{"formula": "Kr", "sg": "#225", "xc": "MACE-MPA-0+D3(BJ) (machine-learned potential)", "energy relative to the hcp structure [meV/atom]": -1.17}
{"formula": "Xe", "sg": "#225", "xc": "LDA", "energy relative to the hcp structure [meV/atom]": 0.03}